Calculated properties

| Compound | System | Theory | Remark | Fermi contact hyperfine constant of ⁷⁵As [MHz] | ⁷⁵As dipolar hyperfine coupling A_dip (A∥ = A_iso + 2A_dip) [MHz] |
|---|---|---|---|---|---|
| GaAs | Cr replacing Ga (Cr_Ga), charge 0, spin 3/2, about C3v symmetry, nucleus: As with 4 Ga at 2.45 Å, 6.14 Å from the atom with the most spin, mean of 3 alike | r2SCAN on HSE06 geometries | the isotropic part lacks core polarization; in a test radical the isotropic part was over 25% off the all-electron value | 9.24 | 0.37 |